{"compound": "trigonal AlIn3N3P", "space_group": "P3m1", "method": "r2SCAN+rVV10", "density of states within about 0.2 eV of the Fermi level [states/eV per atom]": 0.087}
{"compound": "cubic InCu4Sc", "space_group": "F-43m", "system": "uniaxially strained by +2.4% along [001], zero transverse strain", "method": "PBEsol", "density of states within about 0.2 eV of the Fermi level [states/eV per atom]": 0.116, "energy relative to the unstrained cell [meV/atom]": 4.946, "uniaxial stress, positive in tension [GPa]": 4.529}
{"compound": "orthorhombic CrV2Nb3", "space_group": "Cmmm", "system": "(001) biaxial strain, ε = +2.4%", "method": "LAK", "density of states within about 0.2 eV of the Fermi level [states/eV per atom]": 1.350}
{"compound": "NiAs-type CuSn", "system": "(0001) biaxial strain, ε = -1%", "method": "HSE06", "density of states within about 0.2 eV of the Fermi level [states/eV per atom]": 0.267, "mean Fermi velocity [10⁵ m/s]": 13.31, "energy relative to the unstrained cell [meV/atom]": 2.374, "mean in-plane stress, positive in tension [GPa]": -1.930}
{"compound": "tetragonal Ru2LaSi2N", "space_group": "I4/mmm", "system": "-3% [110] uniaxial strain", "method": "HSE12s", "density of states within about 0.2 eV of the Fermi level [states/eV per atom]": 0.173, "energy relative to the unstrained cell [meV/atom]": 10.37, "uniaxial stress, positive in tension [GPa]": -7.053}
{"compound": "Sc3NiAl5", "space_group": "P-62m", "system": "on the lattice of La3NiAl5", "method": "SCAN", "density of states within about 0.2 eV of the Fermi level [states/eV per atom]": 0.404}
{"compound": "BaVNiP2", "space_group": "I-4m2", "system": "+1.6% biaxial strain in the (110) plane, other dimensions held", "method": "mTASK", "density of states within about 0.2 eV of the Fermi level [states/eV per atom]": 0.316, "spin polarisation near the Fermi level [%]": 31.32, "largest spin moment on one atom [μB]": 1.834}
{"compound": "cubic PtNi3N", "space_group": "Pm-3m", "method": "PBEsol", "density of states within about 0.2 eV of the Fermi level [states/eV per atom]": 1.415, "shear modulus (Hill average) [GPa]": 74.70, "Young's modulus (Hill average) [GPa]": 204.6, "elastic constant C11 [GPa]": 396.3, "elastic constant C12 [GPa]": 193.9, "elastic constant C44 [GPa]": 60.86}
{"compound": "trigonal Al2Pt2LaSc", "space_group": "P-3m1", "method": "mBEEF", "density of states within about 0.2 eV of the Fermi level [states/eV per atom]": 0.729}
{"compound": "orthorhombic Al2InBaGe", "space_group": "Imm2", "method": "PBEsol", "density of states within about 0.2 eV of the Fermi level [states/eV per atom]": 0.372, "Drude plasma energy (mean over directions) [eV]": 4.181, "resistivity times mean free path, ρλ (mean over directions) [10⁻¹⁶ Ω m²]": 21.13}
{"compound": "trigonal Ir2WSi2", "space_group": "P-3m1", "method": "r2SCAN", "density of states within about 0.2 eV of the Fermi level [states/eV per atom]": 0.618, "Drude plasma energy (mean over directions) [eV]": 5.705, "Drude plasma energy (in the basal plane) [eV]": 5.639, "Drude plasma energy (along c) [eV]": 5.834, "resistivity times mean free path, ρλ (mean over directions) [10⁻¹⁶ Ω m²]": 9.543, "resistivity times mean free path, ρλ (in the basal plane) [10⁻¹⁶ Ω m²]": 9.817}
{"compound": "hexagonal CuNiY", "space_group": "P-6m2", "method": "LDA", "density of states within about 0.2 eV of the Fermi level [states/eV per atom]": 0.664, "mean Fermi velocity [10⁵ m/s]": 4.079}